elementary step *SiH2I2 → *SiH2I + *I on the Ni/Si-terminated (010) facet of NiSi in the cell setting with b < a < c by rev-vdW-DF2 -> d(Si–I) at the transition state for the bond being cleaved 4.25 angstrom, magnitude of the TS imaginary frequency with the slab atoms held fixed 15 cm^-1, total net Bader charge of the adsorbed species in the TS geometry -0.49 e, ZPE correction to Ea,fwd -0.01 eV